Q: What does HSE06 hybrid DFT give for CuCo5O8 (R-3m)?
A: The theoretical Eg (direct) is 2.12 eV.